DFT results

Formula & Case & Functional & Wiberg bond order from Cu to the ligand's ring N & Lowest Wiberg bond order from Cu to water & Highest Wiberg bond order from Cu to water \\
\hline
[Cu(C3H4N2)(H2O)5]²⁺ complex in water & octahedral, doublet, ligand bound by 1 ring N, protonated at ring N; ligand, in any protonation state: pyrazole & ωB97M-V/SMD//B3LYP-D4 with no outer waters & 0.27 & 0.06 & 0.18 \\